Computed values

ordered ZnS0.25Se0.25Te0.5 (P3m1) by MACE-MPA-0 (machine-learned potential) => bulk modulus B0 48 GPa
ordered Hg0.4Zn0.6S0.4Te0.6 (Imm2) by Stillinger-Weber (force field) => bulk modulus B0 67 GPa
ZrNb2Si2C5 (R3m) by PET-OMat-S (machine-learned potential) (remark: doubtful: the cell is unstable against strain in DFT) => bulk modulus B0 173 GPa
Sr2LaBiO6 (R-3) by SevenNet-l3i5 (machine-learned potential) => bulk modulus B0 96 GPa
ordered ZrTa2.5Nb0.5O6 (P1) by PBEsol => bulk modulus B0 146 GPa
SrGeV2O8 (C2/m) by PBEsol => bulk modulus B0 63 GPa
In3P2As (Pmn21) by r2SCAN => bulk modulus B0 65 GPa
Ba2STe (R-3m) by PBEsol => bulk modulus B0 38 GPa
YPd2Al (R-3m) by PBEsol => bulk modulus B0 99 GPa
Ba2TiPdO6 (Fm-3m) by PET-OMat-S+D3(BJ) (machine-learned potential) => bulk modulus B0 149 GPa
InSiP (R3m) by PET-OMAD-S (machine-learned potential) => bulk modulus B0 70 GPa
V6NiPt (Pm-3) by HSE06 => bulk modulus B0 236 GPa
AgAl4Si (P4/mmm) by PET-OMat-S (machine-learned potential) => bulk modulus B0 78 GPa
CaAlGeH (P3m1) by SevenNet-l3i5 (machine-learned potential) => bulk modulus B0 47 GPa
Zr4TiAg (P4/mmm) by PET-OMat-S (machine-learned potential) => bulk modulus B0 93 GPa
half-Heusler TaPtGa by PET-OMat-S (machine-learned potential) => bulk modulus B0 166 GPa